Calculations on the (11-20) surface of AgSn2Sb (R-3m) (4.2 Å film) with SCAN+rVV10 yield a work function of 4.6 eV.

With r2SCAN, we obtain for a Sc4ZnC2Bi(11-20) slab (P-6m2) (5.0-Å-thick slab) a work function of 3.4 eV.

Calculations on an YNbSi(100) slab (P4/nmm) (11.9-Å-thick slab) with PBEsol yield a work function of 3.6 eV.

With r²SCAN+SOC, we obtain for a TiRhPtZn(100) slab (I-4m2) (10.0-Å-thick slab) a work function of 4.6 eV.

Calculations on a (001) film of Au6Cu5In (about 13 Å thick ({110} on the underlying cubic axes), with Ag for the outermost Au) with r2SCAN yield a work function of 4.7 eV.

Calculations on the (110) surface of FeRhPdZn (F-43m) (6.3 Å film) with PBEsol yield a work function of 4.8 eV.

Calculations on a Cu2HgSiS4(100) slab (I-42m) (10.8-Å-thick slab) with PBEsol yield a work function of 6.0 eV.

Calculations on a Fe3Co2Ni2(11-20) slab (R3m) (4.9-Å-thick slab) with r2SCAN yield a work function of 4.2 eV.

When Al (fcc, Fm-3m) is measured, the work function is 4.41 eV ((001) face). With PBEsol, we obtain for the (001) surface of Al (P4132) (8.7 Å film) a work function of 4.2 eV.

With HSE06, we obtain for a Sc3IrGa2Al3(10-10) slab (P-62m) (17.2-Å-thick slab) a work function of 3.6 eV.

Calculations on a (001) film of Zr3NbBi (about 11 Å thick (on the ordered crystal's own axes), with As for the outermost Bi) with r2SCAN yield a work function of 3.8 eV.

Calculations on a slab cut parallel to the (10-10) plane of Mo2GaC (thickness ~8 Å, Sn replacing the outermost Ga atoms) with HISS yield a work function of 4.4 eV.

With HSE06, we obtain for a slab cut parallel to the (001) plane of Ni3P (thickness ~10 Å, Co replacing the outermost Ni atoms) (remark: doubtful) a work function of 3.3 eV.

Calculations on a La2Ni2GeSi(11-20) slab (P-6m2) (4.1-Å-thick slab) with HSE06 yield a work function of 3.7 eV.

With HSE06, we obtain for a slab cut parallel to the (001) plane of MgPd2As (~8 Å thick, indexed on the ordered crystal's axes, outermost Mg replaced by In) a work function of 4.7 eV.

With HSE03, we obtain for a CaRuCuSi2(100) slab (I-4m2) (11.9-Å-thick slab) a work function of 4.0 eV.